With VASP (PBE, k-mesh), we obtain for the NV⁻ center in 3C-SiC under (−1.2, −1.2, 0)% strain a zero-phonon line energy of 1.024 eV and a Huang–Rhys vibronic coupling parameter S of 1.36.